{"compound": "rhombohedral Al2ZnAg4La", "space_group": "R-3m", "method": "r2SCAN", "nearest neighbours (Ag–Zn) [Å]": 2.59, "nearest neighbours (Ag–Al) [Å]": 2.62, "nearest neighbours (La–Ag) [Å]": 3.24}
{"compound": "tetragonal ordered LaNi2Sb1.5As0.5", "space_group": "P-4m2", "method": "r2SCAN", "nearest neighbours (Ni–As) [Å]": 2.48, "nearest neighbours (Ni–Sb) [Å]": 2.48, "nearest neighbours (La–Ni) [Å]": 3.31}
{"compound": "monoclinic PdRhLa2", "space_group": "C2/m", "method": "r2SCAN", "nearest neighbours (La–Rh) [Å]": 2.89, "nearest neighbours (Pd–Pd) [Å]": 2.95}
{"compound": "K2NaPuF6", "space_group": "P21/c", "method": "r²SCAN+U", "nearest neighbours (Pu–F) [Å]": 2.28, "nearest neighbours (Na–F) [Å]": 2.29, "nearest neighbours (K–F) [Å]": 2.64}
{"compound": "rhombohedral AuAg4Br5", "space_group": "R3m", "method": "r²SCAN+rVV10", "nearest neighbours (Au–Br) [Å]": 2.60, "nearest neighbours (Ag–Br) [Å]": 2.65}
{"compound": "monoclinic Ir2Mg3Ca4", "space_group": "C2/m", "method": "r2SCAN", "nearest neighbours (Mg–Ir) [Å]": 2.68, "nearest neighbours (Ca–Ir) [Å]": 2.92}
{"compound": "cubic RhWTa6", "space_group": "Pm-3", "method": "r2SCAN", "nearest neighbours (Ta–Ta) [Å]": 2.59, "nearest neighbours (Ta–Rh) [Å]": 2.89, "nearest neighbours (Ta–W) [Å]": 2.89}
{"compound": "rhombohedral Fe2MgBiO6", "space_group": "R3", "method": "r²SCAN+U", "nearest neighbours (Fe–O) [Å]": 1.96, "nearest neighbours (Mg–O) [Å]": 2.11, "nearest neighbours (Bi–O) [Å]": 2.21}
{"compound": "monoclinic ordered Sn2Se0.5S2.5", "space_group": "C2/m", "method": "r²SCAN+rVV10", "nearest neighbours (Sn–S) [Å]": 2.55, "nearest neighbours (Sn–Se) [Å]": 2.83}
{"compound": "monoclinic ScCoKCl6", "space_group": "C2", "method": "r²SCAN+U+rVV10", "nearest neighbours (Co–Cl) [Å]": 2.45, "nearest neighbours (Sc–Cl) [Å]": 2.49, "nearest neighbours (K–Cl) [Å]": 3.07}
{"compound": "triclinic C28H28Br2N2O12", "space_group": "P-1", "method": "r²SCAN+rVV10", "nearest neighbours (H–O) [Å]": 0.98, "nearest neighbours (H–N) [Å]": 1.04, "nearest neighbours (C–H) [Å]": 1.08, "nearest neighbours (C–O) [Å]": 1.22, "nearest neighbours (C–C) [Å]": 1.35, "nearest neighbours (C–Br) [Å]": 1.90}
{"compound": "rhombohedral Tl2NaSbO6", "space_group": "R3", "method": "r2SCAN", "nearest neighbours (Sb–O) [Å]": 1.99, "nearest neighbours (Tl–O) [Å]": 2.17, "nearest neighbours (Na–O) [Å]": 2.27}